DFT results

With PBEsol on HSE06 geometries, we obtain for Ca on Al's site next to Mg on Al's site in wurtzite AlN (P63mc) (charge -1, spin 1/2, about Cs symmetry, nucleus: Al with 4 N at 1.86 to 1.89 Å, 1.86 Å from the atom with the most spin, mean of 2 alike) (remark: the isotropic part lacks core polarization) an isotropic hyperfine parameter a for ²⁷Al of -21.4 MHz and an axial part b of the aluminum-27 hyperfine interaction (A∥ = A_iso + 2b) of 0.70 MHz. Calculations on vanadium incorporated on the aluminum sublattice in corundum (Al2O3) (charge +1, spin 1/2, about C1 symmetry, nucleus: Al with 6 O at 1.83 to 2.00 Å, 2.83 Å from the atom with the most spin) with PBEsol on HSE06 geometries (remark: the isotropic part lacks core polarization) yield an isotropic hyperfine parameter a for ²⁷Al of 18.4 MHz and an axial part b of the aluminum-27 hyperfine interaction (A∥ = A_iso + 2b) of 1.21 MHz.